According to B3LYP-D4/C-PCM with 12 explicit outer waters, the [Sc(C$_6$H$_5$O$_7$)(H$_2$O)$_4$] species in an aqueous medium (pentagonal bipyramidal, singlet, ligand bound by 1 alcohol O and 2 carboxyl O, protonated at carboxyl O; ligand, in any protonation state: citrate) has a mean Sc–O bond length to the ligand's alcohol group of 2.074 Å, a d$_{av}$(Sc–O_carboxyl) of 2.184 Å, a mean scandium–oxygen distance for inner-sphere water ligands of 2.208 Å, a number of hydrogen bonds donated to outer-sphere water molecules of 7 and a H-bond count with outer waters (solute as acceptor) of 7.